Calculated properties

We ran DFT (PBEsol) on a scandium dopant on a platinum site (4-fold site) in trigonal Pt2Si (space group P31m, No. 157) (substituted fraction x = 1/18) and found that its a-axis lattice constant is 6.644 Å, its lattice parameter c is 3.417 Å, its mean dopant-site bond length (CN = 4) is 2.684 Å and its lattice volume change on a per-atom basis is 1.337 %.

We ran DFT (r2SCAN) on Cd substituting for Al (site 2 of 3) in GaAl2P3 (space group Pmm2) (1 in 8) and found that its a-axis lattice constant is 3.871 Å, its lattice parameter b is 11.64 Å, its lattice parameter c is 5.528 Å, its mean dopant-site bond length (CN = 4) is 2.533 Å and its lattice volume change on a per-atom basis is 1.720 %.

We ran DFT (r2SCAN) on a phosphorus dopant on a carbon site (site 2 of 8) in monoclinic NbTa4Hf3C8 (space group Cm, No. 8) (substituted fraction x = 1/24) and found that its a-axis lattice constant is 5.573 Å, its lattice parameter b is 3.216 Å, its lattice parameter c is 21.14 Å, its mean dopant-site bond length (CN = 6) is 2.450 Å and its lattice volume change on a per-atom basis is 1.817 %.

When a sodium dopant on a rubidium site in tetragonal RbCs3Br4 (space group I4/mmm, No. 139) (substituted fraction x = 1/5) is calculated with DFT (r2SCAN), the a-axis lattice constant is 7.225 Å, the lattice parameter c is 14.37 Å, the mean dopant-site bond length (CN = 6) is 3.463 Å and the lattice volume change on a per-atom basis is -0.770 %.